First-principles data

At the PBEsol level, La2Sc2Sb2P (100) (space group I4/mmm) (12.0 Å thin film) shows a work function of 3.3 eV.
According to HISS+SOC, YRuO4 (001) (space group P21/c) (3.6 Å thin film) has a work function of 5.6 eV.
According to HSE06, the (110) surface of Y2Ni3 (space group Cmce) (8.8 Å film) has a work function of 3.3 eV.
According to SG4, Br replacing Te in a sheet of ZrTe (substitution level 1/18) (remark: doubtful) has a work function of 3.5 eV.